Calculated properties

Task: estimate the r²SCAN result for Y4P2Se3 in P-6m2.
Answer: energy of formation -1.62 eV/atom

Q: What does r²SCAN give for a 2D slab of tin monosulfide?
A: The calculated band gap is 1.20 eV.

Task: estimate the LDA result for lanthanum manganite in Pm-3m (pressurized to 6 GPa).
Answer: density of states within about 0.2 eV of the Fermi level 0.264 states/eV per atom, spin polarisation near the Fermi level -27.11 % and largest spin moment on one atom 2.951 μB
In the lab, LaMnO3 (orthorhombic, Pnma) at ambient pressure shows an ordered moment of 3.7 μB (for Mn, 4.2 K).

Task: estimate the PBE result for ScB4N5 in R3m.
Answer: mean electron mass 2.76 m_e